Calculated properties

Formula & Space group & Case & Method & Remark & Result & experimental value \\
\hline
YGa2 & P6/mmm & - & DFT-r2SCAN & - & density of states within about 0.2 eV of the Fermi energy 0.367 states/eV per atom; average Fermi velocity 6.804 10⁵ m/s & - \\
A-type Gd$_{2}$O$_{3}$(0001) slab & - & 11.5 Å thick & DFT (LDA) & - & largest single-site spin moment (m$_{max}$) 6.777 Bohr magnetons & - \\
C1 N2 Nb4 & I$\bar{4}$m2, tetragonal & neutral Nb vacancy (V$_{\mathrm{Nb}}$) (5-fold site), vs. pure elements, 35 atoms/cell & MACE-MPA-0 (machine-learned potential) & - & formation energy E$_{f}$ 2.32 eV & - \\
intermetallic Ru$_{2}$FePb & Fm$\bar{3}$m, cubic & - & LDA (VWN) & - & average Fermi velocity 3.155 10⁵ m/s; largest single-site spin moment (m$_{max}$) 3.055 Bohr magnetons & - \\
magnesium vanadium chromium oxide MgVCrO$_{4}$ & Imma, orthorhombic & neutral Cr on the vanadium site (Cr$_{\mathrm{V}}$), 28-site supercell & DFT-PBEsol & - & net spin magnetisation per cell 3 Bohr magnetons; largest single-site spin moment (m$_{max}$) 2.655 Bohr magnetons & - \\
silver antimonide Ag$_{3}$Sb & Pmmn, orthorhombic & (100)-oriented surface, 12.0 Å thick & DFT-PBEsol & - & work function Φ 4.52 eV & - \\
hafnium tantalum niobium carbide HfTaNbC$_{3}$ & P3m1, trigonal & neutral C self-interstitial (C$_{\mathrm{i}}$), vs. pure elements, 24 atoms/cell & rev-vdW-DF2 & doubtful: it includes the strain energy of another functional's geometry & formation energy E$_{f}$ 4.61 eV & - \\
Bi3 Sb1 Se1 Te5 & P1, triclinic & Sb-site Hg (Hg$_{\mathrm{Sb}}$), sublattice concentration 1/4 & rVV10 & - & substitution energy 0.70 eV & - \\
N2 O1 Si2(010) slab & Cmc2$_{1}$, orthorhombic & 8.3 Å thick & vdW-DF-cx & - & ionization potential (IP) 6.61 eV & - \\
iron platinum silicide FePtSi$_{2}$ & P2$_{1}$, monoclinic & (001)-oriented surface, 14.1 Å thick & rev-vdW-DF2 & doubtful: it includes the strain energy of another functional's geometry & surface energy σ 1.84 J/m^2 & - \\
Mo(001) slab & - & 7.9 Å thick & DFT-PBEsol & - & density of states within about 0.2 eV of the Fermi energy 1.381 states/eV per atom & - \\
hafnium platinum sulfide HfPtS$_{4}$ & P2/m, monoclinic & sheet, N = 2 layers & HSE06@PBE & - & calculated energy band gap 1.64 eV & - \\
SiGe & Ama2 & (100) surface, 7.8 Å film, hydrogen-capped & DFT-r2SCAN & - & electron affinity (EA) 3.32 eV & - \\
bcc Fe & Im-3m & (111) surface, 4.8 Å film & MACE-MPA-0 (machine-learned potential) & - & surface energy σ 2.68 J/m^2 & Fe (δ, Im-3m): mean surface energy = 2.08 J/m² (at the melting point) \\
AlB2-type MgB2 & P6/mmm & (11-20) surface, 7.7 Å film & DFT-r2SCAN & doubtful: it includes the strain energy of another functional's geometry & surface energy σ 2.59 J/m^2 & - \\
Ge1 O8 Sn3 & P2/m, monoclinic & Sn-site Bi (Bi$_{\mathrm{Sn}}$) (site 2 of 2), sublattice concentration 1/6 & WC & doubtful & net spin magnetisation per cell 0.120 Bohr magnetons; largest single-site spin moment (m$_{max}$) 0.025 Bohr magnetons & - \\
Hf$_{2}$SrBaO$_{6}$ & No. 225 & - & DFT-PBEsol & - & ΔE$_{f}$ -3.39 eV per atom & - \\
intermetallic TaTiW$_{2}$ & P2/m, monoclinic & - & DFT-PBEsol & - & a 2.773 angstrom; unit-cell edge length b 4.475 angstrom; cell parameter along the c axis 5.263 angstrom; conventional unit-cell parameter β 99.66 degrees & - \\
InGa4As4Sb & R3m & - & DFT-PBEsol & - & C$_{44}$ 31.01 GPa; Poisson's ratio ν$_{H}$ in the Hill approximation 0.267; H$_{V}$ (empirical estimate) 5.096 GPa; v$_{L}$ (polycrystal) 4.424 km s⁻¹; polycrystalline shear wave velocity 2.495 km s⁻¹; Debye characteristic temperature from elastic data 282.7 K & - \\
zirconium tantalum carbide ZrTaC$_{2}$ & R$\bar{3}$m, rhombohedral & (10$\bar{1}$0)-oriented surface, 4.6 Å thick & DFT-PBE & - & density of states within about 0.2 eV of the Fermi energy 0.628 states/eV per atom & - \\
ScNbSe6 & - & sheet & DFT-PBE & - & calculated energy band gap 0.00 eV & - \\
intermetallic TaNb & Pm$\bar{3}$m, cubic & - & DFT-PBEsol & - & density of states within about 0.4 eV of the Fermi energy 1.329 states/eV per atom; mixing energy relative to Nb and Ta in the Im$\bar{3}$m structure -1.795 meV atom⁻¹ & - \\
In5GaAs2N4 & Cm & - & DFT (LDA) & - & calculated energy band gap 0.00 eV & - \\
LiNbO3-type LiTaO$_{3}$(11$\bar{2}$0) slab & - & 7.7 Å thick & DFT-PBEsol & - & surface energy σ 1.44 J/m^2 & - \\
wurtzite AlP & P63mc & (10-10) surface, 6.7 Å film & DFT-PBEsol & - & ionization potential (IP) 5.77 eV & - \\
Al2 C5 Si1 Ta3 & P1, triclinic & - & DFT-PBEsol & doubtful: the cell and its end members may not have kept one structure & energy of mixing ΔE$_{mix}$ (reference states: Ta$_{3}$Si$_{3}$C$_{5}$ and Ta$_{3}$Al$_{3}$C$_{5}$, both in space group Cm) 54.00 meV atom⁻¹ & - \\
silver indium telluride AgInTe$_{2}$ & R$\bar{3}$m, rhombohedral & - & optB88-vdW & doubtful: it includes the strain energy of another functional's geometry & ΔE$_{f}$ -0.15 eV per atom & AgInTe2 (I-42d): formation enthalpy = -123 kJ/mol \\
HfTaNb2N4 & P3m1 & C substituting for N (next to 3 Hf and 3 Nb), 1 in 16 & MACE-MPA-0 (machine-learned potential) & - & substitution energy 1.67 eV & - \\
As1 Ga3 P1 Sb1(010) slab & Cm, monoclinic & 4.1 Å thick & DFT-PBEsol & - & mean distance to the closest neighbouring atom 2.372 angstrom; height difference between the highest and lowest nuclei in the film 3.045 angstrom; min. internuclear distance 2.292 angstrom & - \\
S1 Se1 V1 & P6$_{3}$mc, hexagonal & sheet, thickness 1 layer & PBE+D3(BJ) & doubtful & electron affinity (EA) 5.77 eV & - \\
Ge2 Si2 Ta1 Ti1(110) slab & F222, orthorhombic & 8.5 Å thick & DFT-r2SCAN & - & density of states within about 0.2 eV of the Fermi energy 0.563 states/eV per atom & - \\
Ge1 Te1 Th1(100) slab & I4/mmm, tetragonal & 4.2 Å thick & DFT-PBEsol & - & calculated energy band gap 0.00 eV & - \\